Relaxed structures from a DFT study of these cases:
- dicarbonyl(cyclopentadienyl)cobalt adsorbed on a full inhibitor layer of (dimethylamino)trimethylsilane (bound by SiMe3(NMe2) + H* → SiC3H9* + C2H7N; 2.8 per nm²) on amorphous SiO2 with 4.1 OH per nm²
- the reaction CoCp(CO)2 → Co(C5H5)(CO)* + CO (CoCp(CO)2 = dicarbonyl(cyclopentadienyl)cobalt) at a full inhibitor layer of (dimethylamino)trimethylsilane (bound by SiMe3(NMe2) + H* → SiC3H9* + C2H7N; 2.8 per nm²) on amorphous SiO2 with 4.1 OH per nm²
- the reaction O-H* + CoCp(CO)2 → O-Co(CO)2* + CpH (CoCp(CO)2 = dicarbonyl(cyclopentadienyl)cobalt) at a full inhibitor layer of (dimethylamino)trimethylsilane (bound by SiMe3(NMe2) + H* → SiC3H9* + C2H7N; 2.8 per nm²) on amorphous SiO2 with 4.1 OH per nm²
- the reaction O-[C3H9Si]* + CoCp(CO)2 → O-Co(CO)2* + [C3H9Si]C5H5 (CoCp(CO)2 = dicarbonyl(cyclopentadienyl)cobalt) at a full inhibitor layer of (dimethylamino)trimethylsilane (bound by SiMe3(NMe2) + H* → SiC3H9* + C2H7N; 2.8 per nm²) on amorphous SiO2 with 4.1 OH per nm²
- dicarbonyl(cyclopentadienyl)cobalt adsorbed on a full inhibitor layer of (dimethylamino)trimethylsilane (bound by SiMe3(NMe2) + H* → SiC3H9* + C2H7N; 2.8 per nm²), less one molecule per cell, on amorphous SiO2 with 4.1 OH per nm²
- the reaction O-H* + CoCp(CO)2 → O-Co(CO)2* + CpH (CoCp(CO)2 = dicarbonyl(cyclopentadienyl)cobalt) at a full inhibitor layer of (dimethylamino)trimethylsilane (bound by SiMe3(NMe2) + H* → SiC3H9* + C2H7N; 2.8 per nm²), less one molecule per cell, on amorphous SiO2 with 4.1 OH per nm²
- the reaction O-[C3H9Si]* + CoCp(CO)2 → O-Co(CO)2* + [C3H9Si]C5H5 (CoCp(CO)2 = dicarbonyl(cyclopentadienyl)cobalt) at a full inhibitor layer of (dimethylamino)trimethylsilane (bound by SiMe3(NMe2) + H* → SiC3H9* + C2H7N; 2.8 per nm²), less one molecule per cell, on amorphous SiO2 with 4.1 OH per nm²
- the reaction CoCp(CO)2 → Co(C5H5)(CO)* + CO (CoCp(CO)2 = dicarbonyl(cyclopentadienyl)cobalt) at a full inhibitor layer of (dimethylamino)trimethylsilane (bound by SiMe3(NMe2) + H* → SiC3H9* + C2H7N; 2.8 per nm²), less one molecule per cell, on amorphous SiO2 with 4.1 OH per nm²

They can include metastable forms and reference structures, such as a clean host or a free molecule. Learned potentials proposed many of the starting structures, and made any amorphous part.

A slab (C9H36O60Si32), relaxed in r2SCAN+rVV10 with the first 34 atoms held:
137
Lattice="12.0481 0 0 -0.1842 12.0409 0 0 0 27.5" pbc="T T F"
H 6.495 8.504 6
H 1.397 2.37 6.221
H 5.891 4.253 6.189
H 11.44 11.547 6.235
O 0.269 11.591 6.618
O 0.771 2.226 6.933
O 8.161 3.645 7.092
H 10.633 4.226 7.212
Si 6.606 3.958 7.436
Si 6.571 8.685 7.449
Si 0.771 0.764 7.654
O 7.192 10.182 7.743
H 2.94 4.14 7.884
Si 9.444 3.98 8.027
O 5.941 2.668 8.148
O 7.549 7.546 8.092
O 5.076 8.57 8.086
O 2.237 0.405 8.21
O 6.488 5.182 8.481
O 9.145 0.083 8.704
O 11.695 0.874 8.784
O 9.067 5.368 8.81
O 3.884 10.753 8.875
O 9.703 2.679 8.951
Si 7.654 6.183 8.968
Si 7.948 10.878 9
Si 3.326 0.06 9.347
Si 10.2 1.178 9.301
Si 4.285 9.267 9.312
O 8.806 9.659 9.647
O 2.968 8.441 9.835
O 6.863 11.426 10.101
O 5.329 9.28 10.562
O 2.308 11.819 10.685
Si 3.013 4.302 9.327
O 3.041 5.898 9.452
O 4.471 1.16 9.661
Si 5.356 2.515 9.656
O 4.373 3.74 9.991
O 1.796 3.616 10.149
O 7.29 6.453 10.516
Si 2.86 7.019 10.569
O 6.542 2.638 10.758
O 10.337 1.099 10.907
Si 9.212 9.479 11.212
O 1.414 6.774 11.259
O 10.693 10.013 11.502
O 11.738 3.276 11.556
O 4.138 7.038 11.584
O 9.041 3.187 11.745
Si 1.306 3.326 11.669
O 9.007 7.962 11.704
Si 7.114 11.476 11.719
Si 10.451 2.374 11.916
Si 7.671 7.078 11.943
Si 4.971 8.406 11.919
Si 7.601 2.463 11.965
Si 1.994 0.294 12.13
O 7.899 0.88 12.072
O 8.203 10.368 12.091
O 1.97 1.929 12.201
O 0.31 11.832 12.373
O 6.41 7.962 12.531
O 1.717 4.582 12.642
Si 1.185 6.129 12.737
Si 11.378 10.64 12.828
O 5.916 11.215 12.782
O 3.991 9.257 12.878
O 7.986 5.951 13.046
O 11.728 6.134 13.334
O 2.741 11.623 13.256
O 10.69 1.878 13.424
O 7.07 2.878 13.439
O 0.181 9.396 13.419
O 1.946 7.224 13.684
O 10.297 11.317 13.847
Si 3.353 10.287 13.955
Si 1.133 8.482 14.364
Si 5.928 11.325 14.427
Si 10.209 0.762 14.493
Si 8.352 6.16 14.621
H 4.244 3.528 14.665
O 9.714 7.036 14.718
O 6.085 0.853 14.804
O 8.664 1.153 14.829
Si 7.258 1.953 14.776
H 5.2 5.011 14.78
H 6.633 7.551 14.82
H 1.889 1.811 14.936
Si 11.244 6.539 14.86
O 2.27 9.505 14.882
O 4.519 10.74 14.956
O 7.122 10.535 15.147
H 0.8 3.192 15.171
C 4.609 4.293 15.354
O 8.724 4.79 15.387
O 7.116 6.912 15.355
O 0.135 7.759 15.416
C 1.368 2.413 15.685
H 8.045 4.162 15.713
H 3.736 4.823 15.746
O 11.025 0.86 15.856
H 10.568 4.779 15.927
O 11.389 5.294 15.877
O 7.025 2.918 16.058
H 2.129 2.913 16.287
H 9.281 8.617 16.337
H 9.969 10.239 16.377
H 1.342 11.294 16.553
Si 5.609 3.558 16.739
Si 0.264 1.376 16.761
C 9.229 9.582 16.838
Si 7.533 10.318 16.766
H 4.399 1.394 16.928
H 6.189 8.25 17.117
H 8.548 0.56 17.349
C 0.965 11.903 17.379
H 6.792 0.46 17.535
H 6.733 5.641 17.47
H 5.247 9.705 17.478
C 4.672 2.204 17.607
C 6.235 9.244 17.56
C 7.543 11.954 17.662
H 11.121 3.269 17.831
H 9.519 9.439 17.883
H 2.006 0.136 18.001
H 3.749 2.618 18.024
C 6.192 4.828 17.957
H 0.304 11.274 17.979
C 11.617 2.361 18.179
H 5.244 1.786 18.438
H 5.339 5.27 18.479
H 6.458 9.124 18.624
H 10.891 1.77 18.742
H 6.845 4.377 18.709
H 7.661 11.76 18.733
H 0.359 2.666 18.87

A slab (C16CoH41O62Si32), relaxed in r2SCAN+rVV10 with the first 34 atoms held:
152
Lattice="12.0481 0 0 -0.1842 12.0409 0 0 0 32.5" pbc="T T F"
H 6.495 8.504 6
H 1.397 2.37 6.221
H 5.891 4.253 6.189
H 11.44 11.547 6.236
O 0.269 11.591 6.618
O 0.771 2.226 6.933
O 8.161 3.645 7.092
H 10.633 4.226 7.212
Si 6.606 3.958 7.436
Si 6.571 8.685 7.449
Si 0.771 0.764 7.654
O 7.192 10.182 7.744
H 2.94 4.14 7.884
Si 9.444 3.98 8.027
O 5.941 2.668 8.148
O 7.549 7.546 8.092
O 5.076 8.57 8.086
O 2.237 0.405 8.21
O 6.488 5.182 8.481
O 9.145 0.083 8.704
O 11.695 0.874 8.784
O 9.067 5.368 8.81
O 3.884 10.753 8.875
O 9.703 2.679 8.951
Si 7.654 6.183 8.968
Si 7.948 10.878 9.001
Si 3.326 0.06 9.347
Si 10.2 1.178 9.301
Si 4.285 9.267 9.312
O 8.806 9.659 9.647
O 2.968 8.441 9.835
O 6.863 11.426 10.101
O 5.329 9.28 10.562
O 2.308 11.819 10.685
Si 3.003 4.305 9.332
O 2.989 5.899 9.482
O 4.468 1.167 9.664
Si 5.354 2.522 9.658
O 4.375 3.753 9.984
O 1.798 3.595 10.153
O 7.301 6.463 10.515
Si 2.835 7.028 10.598
O 6.539 2.645 10.767
O 10.338 1.101 10.907
Si 9.228 9.49 11.205
O 1.406 6.784 11.335
O 10.709 10.04 11.459
O 11.754 3.265 11.579
O 4.138 7.038 11.586
Si 1.323 3.324 11.681
O 9.029 7.975 11.701
Si 7.125 11.475 11.715
O 9.051 3.183 11.752
Si 10.46 2.368 11.925
Si 7.693 7.09 11.939
Si 4.981 8.4 11.915
Si 7.607 2.465 11.968
Si 2.013 0.309 12.13
O 7.9 0.881 12.07
O 8.224 10.379 12.09
O 2.009 1.94 12.222
O 0.314 11.884 12.359
O 6.424 7.965 12.525
O 1.748 4.572 12.654
Si 1.192 6.106 12.814
Si 11.419 10.651 12.777
O 5.929 11.2 12.776
O 4.005 9.259 12.869
O 8.025 5.967 13.035
O 2.76 11.63 13.25
O 0.298 9.423 13.276
O 10.693 1.852 13.427
O 7.086 2.862 13.453
O 11.776 6.046 13.501
O 1.961 7.21 13.746
O 10.335 11.279 13.831
Si 3.371 10.29 13.943
Si 1.152 8.521 14.319
Si 5.945 11.305 14.417
Si 10.227 0.722 14.481
H 4.247 3.264 14.628
Si 8.392 6.138 14.614
H 5.058 4.831 14.718
O 6.109 0.827 14.802
O 8.683 1.112 14.835
Si 7.284 1.927 14.779
O 9.748 7.003 14.777
H 6.685 7.556 14.809
O 2.298 9.511 14.87
Si 11.296 6.558 15.015
O 4.536 10.732 14.952
O 7.131 10.499 15.141
C 4.528 4.076 15.304
O 8.69 4.742 15.337
O 7.151 6.906 15.347
O 0.077 7.952 15.367
H 1.524 2.598 15.566
H 7.985 4.157 15.666
H 3.604 4.528 15.676
O 11.042 0.795 15.846
H 1.92 11.958 15.841
O 7.021 2.866 16.078
O 11.552 5.529 16.184
H 0.285 3.531 16.395
H 9.234 8.538 16.387
C 0.987 2.703 16.515
H 9.948 10.145 16.465
Si 5.569 3.462 16.714
H 0.931 10.794 16.729
Si 7.496 10.273 16.761
C 1.34 11.803 16.752
Si 0.216 1.064 16.916
C 9.174 9.501 16.891
H 4.455 1.262 17.015
H 10.052 4.001 17.099
H 6.119 8.224 17.091
H 8.544 0.499 17.339
H 1.731 2.986 17.264
H 6.539 5.651 17.326
H 5.189 9.689 17.433
H 6.791 0.421 17.55
C 6.169 9.218 17.536
H 2.039 11.856 17.592
C 4.703 2.111 17.656
H 8.891 6.296 17.679
C 7.535 11.904 17.666
C 6.069 4.829 17.869
H 9.409 9.362 17.951
H 3.768 2.507 18.062
C 9.92 4.288 18.141
C 1.386 5.792 18.124
Co 11.719 6.103 18.078
C -0.093 7.868 18.079
O 2.497 5.531 18.162
C 9.614 5.761 18.279
O 0.104 8.975 18.279
H 5.188 5.231 18.375
H 5.299 1.752 18.497
C 11.469 0.896 18.599
H 9.137 3.647 18.582
H 6.761 4.468 18.635
H 6.37 9.096 18.605
H 10.587 1.529 18.718
H 7.668 11.706 18.735
H 10.959 11.899 18.714
C 11.215 4.299 18.914
H 11.895 3.464 18.966
H 0.116 1.111 19.415
C 10.194 6.272 19.45
C 11.21 5.361 19.866
H 9.978 7.228 19.906
H 11.851 5.472 20.728

A slab (C11CoH35O62Si32), relaxed in r2SCAN+rVV10 with the first 34 atoms held:
141
Lattice="12.0481 0 0 -0.1842 12.0409 0 0 0 32.5" pbc="T T F"
H 6.495 8.504 6
H 1.397 2.37 6.221
H 5.891 4.253 6.189
H 11.44 11.547 6.236
O 0.269 11.591 6.618
O 0.771 2.226 6.933
O 8.161 3.645 7.092
H 10.633 4.226 7.212
Si 6.606 3.958 7.436
Si 6.571 8.685 7.449
Si 0.771 0.764 7.654
O 7.192 10.182 7.744
H 2.94 4.14 7.884
Si 9.444 3.98 8.027
O 5.941 2.668 8.148
O 7.549 7.546 8.092
O 5.076 8.57 8.086
O 2.237 0.405 8.21
O 6.488 5.182 8.481
O 9.145 0.083 8.704
O 11.695 0.874 8.784
O 9.067 5.368 8.81
O 3.884 10.753 8.875
O 9.703 2.679 8.951
Si 7.654 6.183 8.968
Si 7.948 10.878 9.001
Si 3.326 0.06 9.347
Si 10.2 1.178 9.301
Si 4.285 9.267 9.312
O 8.806 9.659 9.647
O 2.968 8.441 9.835
O 6.863 11.426 10.101
O 5.329 9.28 10.562
O 2.308 11.819 10.685
Si 3.011 4.303 9.325
O 3.042 5.898 9.449
O 4.471 1.16 9.66
Si 5.354 2.515 9.656
O 4.369 3.738 9.991
O 1.789 3.617 10.141
O 7.304 6.453 10.52
Si 2.864 7.019 10.568
O 6.536 2.632 10.763
O 10.332 1.1 10.908
Si 9.218 9.483 11.21
O 1.417 6.779 11.255
O 10.694 10.035 11.492
O 11.737 3.27 11.563
O 4.146 7.032 11.578
O 9.031 3.185 11.739
Si 1.306 3.328 11.662
O 9.02 7.968 11.707
Si 7.112 11.469 11.718
Si 10.442 2.378 11.913
Si 4.976 8.401 11.918
Si 7.593 2.459 11.97
Si 7.688 7.078 11.95
Si 1.996 0.297 12.129
O 7.889 0.875 12.087
O 8.208 10.37 12.091
O 1.977 1.933 12.195
O 0.307 11.848 12.384
O 6.417 7.96 12.528
O 1.718 4.586 12.633
Si 1.176 6.133 12.73
Si 11.378 10.648 12.824
O 5.909 11.188 12.768
O 3.983 9.246 12.873
O 8.02 5.963 13.056
O 11.718 6.14 13.311
O 2.744 11.622 13.252
O 10.662 1.879 13.424
O 7.066 2.871 13.446
O 0.181 9.402 13.403
O 1.936 7.221 13.689
O 10.288 11.316 13.847
Si 3.343 10.276 13.95
Si 1.118 8.485 14.36
Si 5.921 11.299 14.411
Si 10.189 0.757 14.485
H 4.247 3.503 14.479
H 5.245 4.955 14.625
Si 8.367 6.126 14.646
H 0.819 3.07 14.697
O 6.077 0.827 14.773
Si 7.236 1.941 14.78
O 9.762 6.929 14.812
H 6.692 7.585 14.782
O 8.657 1.159 14.867
Si 11.307 6.465 14.886
O 2.255 9.509 14.879
O 4.514 10.721 14.951
H 1.81 1.639 15.063
O 7.117 10.516 15.136
C 4.593 4.271 15.176
O 7.148 6.948 15.342
O 8.623 4.731 15.389
O 0.119 7.777 15.413
C 1.283 2.495 15.499
H 3.719 4.847 15.494
H 7.902 4.165 15.717
O 11.058 0.85 15.833
O 11.609 5.199 15.793
H 2.036 3.133 15.966
O 6.931 2.874 16.07
H 9.319 8.688 16.228
H 10.096 3.358 16.546
H 9.956 10.313 16.478
Si 5.481 3.54 16.638
Si 0.001 1.862 16.678
H 4.231 1.396 16.766
C 9.217 9.589 16.83
Si 7.505 10.287 16.757
H 6.175 8.203 17.081
Co 0.384 4.696 17.334
C 1.573 5.921 17.281
O 2.396 6.716 17.283
H 8.447 0.552 17.357
C 10.783 3.122 17.36
H 6.564 5.63 17.401
C 4.475 2.206 17.456
C 6.215 9.193 17.535
H 5.225 9.649 17.457
H 1.294 0.012 17.601
H 6.698 0.395 17.557
C 7.467 11.917 17.672
H 3.536 2.63 17.824
H 10.855 4.101 17.908
C 5.984 4.832 17.869
H 9.471 9.336 17.864
C 0.727 0.837 18.041
H 10.278 2.525 18.128
H 4.995 1.781 18.318
H 5.1 5.293 18.317
H 6.438 9.064 18.598
H 11.989 0.401 18.661
H 1.405 1.391 18.69
H 6.579 4.397 18.676
H 7.6 11.713 18.739
C 1.058 4.173 18.82
O 1.511 3.875 19.833

A slab (C9H36O60Si32), relaxed in r2SCAN+rVV10 with the first 34 atoms held:
137
Lattice="12.0481 0 0 -0.1842 12.0409 0 0 0 27.5" pbc="T T F"
H 6.495 8.504 6
H 1.397 2.37 6.221
H 5.891 4.253 6.189
H 11.44 11.547 6.235
O 0.269 11.591 6.618
O 0.771 2.226 6.933
O 8.161 3.645 7.092
H 10.633 4.226 7.212
Si 6.606 3.958 7.436
Si 6.571 8.685 7.449
Si 0.771 0.764 7.654
O 7.192 10.182 7.743
H 2.94 4.14 7.884
Si 9.444 3.98 8.027
O 5.941 2.668 8.148
O 7.549 7.546 8.092
O 5.076 8.57 8.086
O 2.237 0.405 8.21
O 6.488 5.182 8.481
O 9.145 0.083 8.704
O 11.695 0.874 8.784
O 9.067 5.368 8.81
O 3.884 10.753 8.875
O 9.703 2.679 8.951
Si 7.654 6.183 8.968
Si 7.948 10.878 9
Si 3.326 0.06 9.347
Si 10.2 1.178 9.301
Si 4.285 9.267 9.312
O 8.806 9.659 9.647
O 2.968 8.441 9.835
O 6.863 11.426 10.101
O 5.329 9.28 10.562
O 2.308 11.819 10.685
Si 3.012 4.302 9.327
O 3.038 5.898 9.454
O 4.472 1.161 9.661
Si 5.356 2.515 9.657
O 4.374 3.741 9.989
O 1.796 3.614 10.149
O 7.288 6.452 10.516
Si 2.86 7.02 10.57
O 6.541 2.638 10.763
O 10.338 1.099 10.907
Si 9.213 9.476 11.211
O 1.414 6.779 11.262
O 10.694 10.008 11.497
O 11.737 3.276 11.556
O 4.139 7.038 11.584
O 9.042 3.185 11.747
Si 1.305 3.326 11.669
O 9.007 7.958 11.702
Si 7.116 11.474 11.72
Si 10.452 2.372 11.917
Si 7.669 7.078 11.943
Si 4.971 8.407 11.919
Si 7.602 2.461 11.967
Si 1.995 0.294 12.13
O 7.901 0.878 12.07
O 8.204 10.365 12.091
O 1.969 1.929 12.202
O 0.31 11.829 12.367
O 6.41 7.965 12.53
O 1.715 4.583 12.642
Si 1.184 6.13 12.738
Si 11.383 10.634 12.821
O 5.919 11.214 12.784
O 3.989 9.258 12.877
O 7.978 5.952 13.049
O 11.726 6.137 13.333
O 2.741 11.624 13.256
O 10.694 1.874 13.423
O 7.077 2.869 13.446
O 0.19 9.391 13.408
O 1.947 7.219 13.691
O 10.301 11.309 13.84
Si 3.352 10.288 13.956
Si 1.135 8.481 14.363
Si 5.931 11.319 14.43
Si 10.219 0.754 14.491
Si 8.346 6.173 14.622
H 4.278 3.501 14.652
O 9.71 7.045 14.711
O 6.095 0.845 14.812
O 8.674 1.141 14.831
Si 7.27 1.944 14.782
H 5.228 4.988 14.765
H 6.644 7.585 14.814
H 1.887 1.818 14.948
Si 11.239 6.545 14.858
O 2.27 9.505 14.883
O 4.519 10.74 14.956
O 7.12 10.519 15.149
H 0.8 3.198 15.196
C 4.632 4.274 15.339
O 8.713 4.809 15.4
O 7.113 6.936 15.35
O 0.131 7.764 15.413
C 1.37 2.415 15.703
H 8.041 4.168 15.714
H 3.755 4.805 15.717
O 11.041 0.845 15.849
H 10.55 4.795 15.934
O 11.378 5.298 15.874
O 7.043 2.911 16.064
H 2.134 2.911 16.305
H 9.942 10.128 16.262
H 9.236 8.528 16.468
H 1.413 11.332 16.598
Si 5.622 3.551 16.737
Si 0.263 1.373 16.772
C 9.22 9.549 16.843
Si 7.532 10.303 16.768
H 4.415 1.386 16.938
H 6.143 8.264 17.114
H 8.579 0.536 17.348
C 0.963 11.909 17.409
H 6.823 0.458 17.541
H 6.724 5.651 17.459
H 5.245 9.737 17.514
C 4.687 2.201 17.611
C 6.222 9.251 17.57
C 7.567 11.94 17.662
H 11.08 3.255 17.807
C 6.195 4.833 17.949
H 9.564 9.537 17.882
H 0.275 11.247 17.943
H 3.764 2.614 18.027
H 1.948 0.145 18.1
C 11.592 2.362 18.173
H 5.261 1.788 18.443
H 5.338 5.265 18.473
H 6.462 9.108 18.628
H 10.874 1.768 18.743
H 6.855 4.391 18.7
H 7.688 11.741 18.732
H 0.325 2.694 18.861

A slab (C16CoH41O62Si32), relaxed in r2SCAN+rVV10 with the first 34 atoms held:
152
Lattice="12.0481 0 0 -0.1842 12.0409 0 0 0 32.5" pbc="T T F"
H 6.495 8.504 6
H 1.397 2.37 6.221
H 5.891 4.253 6.189
H 11.44 11.547 6.236
O 0.269 11.591 6.618
O 0.771 2.226 6.933
O 8.161 3.645 7.092
H 10.633 4.226 7.212
Si 6.606 3.958 7.436
Si 6.571 8.685 7.449
Si 0.771 0.764 7.654
O 7.192 10.182 7.744
H 2.94 4.14 7.884
Si 9.444 3.98 8.027
O 5.941 2.668 8.148
O 7.549 7.546 8.092
O 5.076 8.57 8.086
O 2.237 0.405 8.21
O 6.488 5.182 8.481
O 9.145 0.083 8.704
O 11.695 0.874 8.784
O 9.067 5.368 8.81
O 3.884 10.753 8.875
O 9.703 2.679 8.951
Si 7.654 6.183 8.968
Si 7.948 10.878 9.001
Si 3.326 0.06 9.347
Si 10.2 1.178 9.301
Si 4.285 9.267 9.312
O 8.806 9.659 9.647
O 2.968 8.441 9.835
O 6.863 11.426 10.101
O 5.329 9.28 10.562
O 2.308 11.819 10.685
Si 3.011 4.303 9.329
O 3.021 5.898 9.465
O 4.469 1.163 9.661
Si 5.356 2.517 9.656
O 4.376 3.745 9.988
O 1.799 3.608 10.151
O 7.29 6.452 10.515
Si 2.85 7.024 10.58
O 6.544 2.64 10.756
O 10.342 1.1 10.906
Si 9.211 9.482 11.212
O 1.406 6.78 11.285
O 10.694 10.011 11.5
O 11.742 3.278 11.557
O 4.133 7.041 11.589
O 9.049 3.191 11.735
Si 1.309 3.323 11.671
O 9.009 7.963 11.703
Si 7.116 11.483 11.719
Si 10.455 2.374 11.915
Si 7.673 7.08 11.94
Si 4.974 8.406 11.919
Si 7.608 2.468 11.96
Si 1.997 0.296 12.13
O 7.91 0.885 12.064
O 8.198 10.367 12.09
O 1.975 1.929 12.206
O 0.31 11.838 12.368
O 6.412 7.959 12.529
O 1.721 4.579 12.647
Si 1.19 6.121 12.761
Si 11.381 10.645 12.821
O 5.914 11.239 12.78
O 4.004 9.264 12.879
O 7.994 5.952 13.043
O 2.744 11.625 13.254
O 10.693 1.88 13.423
O 7.083 2.89 13.433
O 11.738 6.095 13.395
O 0.198 9.405 13.408
O 1.942 7.219 13.707
O 10.293 11.318 13.832
Si 3.368 10.297 13.954
Si 1.148 8.499 14.363
Si 5.931 11.355 14.426
Si 10.21 0.762 14.491
H 4.301 3.452 14.589
Si 8.351 6.163 14.615
H 5.216 4.962 14.669
O 9.703 7.064 14.714
O 6.086 0.882 14.802
O 8.667 1.164 14.825
Si 7.267 1.976 14.779
H 6.614 7.534 14.849
H 1.754 1.974 14.945
Si 11.235 6.598 14.877
O 2.292 9.505 14.878
O 4.527 10.761 14.956
O 7.128 10.567 15.137
C 4.626 4.255 15.257
O 8.758 4.798 15.38
O 7.117 6.892 15.362
O 0.126 7.804 15.417
H 0.704 3.296 15.483
H 3.734 4.772 15.616
H 8.083 4.161 15.718
C 1.308 2.45 15.823
O 11.023 0.841 15.852
H 10.477 4.834 15.919
O 11.31 5.353 15.952
O 7.047 2.955 16.052
H 9.457 8.89 16.152
H 1.47 11.281 16.219
H 2.12 2.855 16.427
H 10.008 10.537 16.463
Si 5.593 3.588 16.698
Si 0.288 1.233 16.788
C 9.309 9.763 16.786
Si 7.564 10.377 16.753
H 4.384 1.42 16.919
H 6.373 8.214 17.143
C 1.06 11.719 17.129
H 8.427 0.668 17.353
H 6.754 5.651 17.464
H 5.337 9.607 17.485
H 6.684 0.435 17.56
C 4.667 2.24 17.581
H 9.192 7.01 17.629
C 6.356 9.218 17.564
H 0.433 10.962 17.607
C 7.475 11.999 17.665
O 2.462 5.069 17.839
C 1.321 5.308 17.836
H 9.567 9.492 17.813
H 1.901 11.924 17.798
C 6.115 4.889 17.909
Co 11.717 5.675 17.913
H 3.755 2.676 17.998
H 11.07 2.814 18.197
H 5.223 5.39 18.293
H 5.246 1.836 18.414
C 11.654 1.909 18.373
C 9.887 6.619 18.359
H 9.16 4.505 18.608
H 6.594 9.133 18.629
H 7.622 11.798 18.731
H 6.639 4.446 18.76
H 11.211 8.367 18.775
H 11.018 1.163 18.858
C 9.876 5.271 18.867
C 10.949 7.336 18.947
H 0.407 2.177 19.065
C 10.966 5.141 19.745
C 11.661 6.406 19.767
H 11.25 4.255 20.29
H 0.499 6.62 20.343
O 2.463 4.07 24.103
C 3.148 3.388 24.68

A slab (C15CoH41O61Si32), relaxed in r2SCAN+rVV10 with the first 34 atoms held:
150
Lattice="12.0481 0 0 -0.1842 12.0409 0 0 0 32.5" pbc="T T F"
H 6.495 8.504 6
H 1.397 2.37 6.221
H 5.891 4.253 6.189
H 11.44 11.547 6.236
O 0.269 11.591 6.618
O 0.771 2.226 6.933
O 8.161 3.645 7.092
H 10.633 4.226 7.212
Si 6.606 3.958 7.436
Si 6.571 8.685 7.449
Si 0.771 0.764 7.654
O 7.192 10.182 7.744
H 2.94 4.14 7.884
Si 9.444 3.98 8.027
O 5.941 2.668 8.148
O 7.549 7.546 8.092
O 5.076 8.57 8.086
O 2.237 0.405 8.21
O 6.488 5.182 8.481
O 9.145 0.083 8.704
O 11.695 0.874 8.784
O 9.067 5.368 8.81
O 3.884 10.753 8.875
O 9.703 2.679 8.951
Si 7.654 6.183 8.968
Si 7.948 10.878 9.001
Si 3.326 0.06 9.347
Si 10.2 1.178 9.301
Si 4.285 9.267 9.312
O 8.806 9.659 9.647
O 2.968 8.441 9.835
O 6.863 11.426 10.101
O 5.329 9.28 10.562
O 2.308 11.819 10.685
Si 3.011 4.303 9.329
O 3.021 5.898 9.465
O 4.469 1.164 9.661
Si 5.356 2.517 9.656
O 4.376 3.745 9.988
O 1.799 3.609 10.15
O 7.291 6.452 10.516
Si 2.85 7.024 10.579
O 6.545 2.64 10.756
O 10.343 1.1 10.906
Si 9.211 9.482 11.212
O 1.407 6.781 11.286
O 10.694 10.012 11.5
O 11.742 3.278 11.557
O 4.132 7.042 11.59
O 9.049 3.191 11.735
Si 1.31 3.323 11.671
O 9.01 7.963 11.703
Si 7.116 11.484 11.719
Si 10.455 2.375 11.915
Si 7.673 7.08 11.94
Si 4.974 8.406 11.919
Si 7.608 2.469 11.96
Si 1.997 0.296 12.13
O 7.91 0.886 12.064
O 8.198 10.368 12.091
O 1.976 1.93 12.205
O 0.311 11.838 12.368
O 6.412 7.958 12.529
O 1.722 4.579 12.646
Si 1.19 6.121 12.761
Si 11.381 10.646 12.822
O 5.914 11.239 12.779
O 4.004 9.264 12.879
O 7.995 5.952 13.043
O 2.744 11.626 13.254
O 10.692 1.881 13.423
O 7.085 2.891 13.432
O 11.739 6.095 13.395
O 0.198 9.405 13.408
O 1.943 7.221 13.705
O 10.293 11.319 13.833
Si 3.369 10.298 13.954
Si 1.148 8.5 14.362
Si 5.931 11.356 14.426
Si 10.21 0.763 14.491
H 4.3 3.46 14.587
Si 8.353 6.164 14.615
H 5.225 4.964 14.663
O 9.705 7.064 14.714
O 6.086 0.883 14.801
O 8.667 1.164 14.825
Si 7.267 1.977 14.778
H 6.613 7.532 14.847
H 1.76 1.967 14.936
Si 11.236 6.597 14.877
O 2.293 9.505 14.877
O 4.527 10.761 14.956
O 7.129 10.569 15.137
C 4.631 4.262 15.253
O 8.759 4.8 15.382
O 7.118 6.894 15.362
O 0.128 7.804 15.417
H 0.703 3.29 15.454
H 3.742 4.785 15.612
H 8.085 4.162 15.718
C 1.308 2.452 15.807
O 11.023 0.844 15.852
H 10.477 4.835 15.921
O 11.312 5.352 15.952
O 7.048 2.956 16.052
H 9.46 8.9 16.146
H 1.464 11.28 16.22
H 2.116 2.868 16.409
H 10.008 10.546 16.465
Si 5.594 3.592 16.696
Si 0.291 1.241 16.782
C 9.311 9.769 16.784
Si 7.565 10.38 16.753
H 4.383 1.426 16.912
H 6.379 8.214 17.144
C 1.062 11.727 17.129
H 8.428 0.67 17.355
H 6.762 5.651 17.464
H 5.34 9.604 17.485
H 6.685 0.439 17.56
C 4.664 2.246 17.576
H 9.202 7.02 17.623
C 6.36 9.219 17.565
H 0.435 10.976 17.618
C 7.475 12.002 17.665
O 2.475 5.107 17.816
C 1.331 5.335 17.822
H 9.569 9.493 17.809
H 1.907 11.935 17.791
C 6.12 4.89 17.909
Co 11.724 5.69 17.908
H 3.751 2.683 17.989
H 11.09 2.84 18.187
H 5.23 5.393 18.295
H 5.238 1.842 18.412
C 11.664 1.929 18.365
C 9.897 6.632 18.354
H 9.172 4.517 18.609
H 6.597 9.135 18.629
H 7.62 11.8 18.731
H 6.644 4.444 18.757
H 11.22 8.381 18.765
H 11.022 1.192 18.855
C 9.887 5.285 18.867
C 10.959 7.351 18.94
H 0.423 2.191 19.054
C 10.976 5.158 19.745
C 11.671 6.423 19.763
H 11.262 4.274 20.293
H 0.51 6.64 20.338
